{"compound": "C4H4N2S2", "space_group": "P21/c", "method": "r²SCAN+rVV10", "formation enthalpy [eV per atom]": -0.04}
{"compound": "beta-V2N", "space_group": "P-31m", "method": "GGA-PBEsol", "formation enthalpy [eV per atom]": -1.12, "experiment": "formation enthalpy = -264.5 kJ/mol, or -0.9138 eV/atom (298 K)"}